First-principles data

compound; space group; functional; result
Bi2Br2SeTe; P3m1; r2SCAN+rVV10; energy offset between the first and second valence bands 0.32 eV
As4NiPd3Ti2Zr; Pm; DFT-r2SCAN; "⟨q_Bader⟩(Zr) 1.62 e; ⟨q_Bader⟩(Ti) 1.47 e; ⟨q_Bader⟩(Ni) -0.14 e; ⟨q_Bader⟩(Pd) -0.42 e; ⟨q_Bader⟩(As) -0.79 e"
Cl18Nb6Tl2V; R-3; r2SCAN+U; "centroid of the occupied V 3d PDOS (E_VBM = 0) -1.15 eV; Cl 3p electron count per atom (filled states) 5.3; centroid of the occupied Cl 3p PDOS (E_VBM = 0) -4.51 eV"
CoMnPt6; C2/m; DFT-r2SCAN; ΔHf -0.26 eV/atom